With DFT-r2SCAN, we obtain for NaCuAsO4 in P21/c a calculated VBM–CBM gap of 1.31 eV. Calculations on RbHg2PaBr6 in P21/c with r²SCAN+rVV10 yield an average Bader volume of Rb of 29.2 Å3, an average Bader volume of Hg of 42.0 Å3, an average Bader volume of Pa of 19.0 Å3 and an average Bader volume of Br of 39.5 Å3. With DFT-r2SCAN, we obtain for Ag2GaAlO4 in I-4 an electron DOS mass mde of 0.31 m₀, a Nc at 300 K of 4.2e+18 per cm³, a gap to the next-higher conduction band of 4.92 eV, an effective mass of a hole (m*h) of 3.4 m₀, an effective hole mass for density of states calculations of 12 m₀ and an effective density of states in the valence band at 300 K of 1.1e+21 per cm³. With r²SCAN+rVV10, we obtain for K2PdICl3 in Amm2 an average electron effective mass of 0.72 m₀.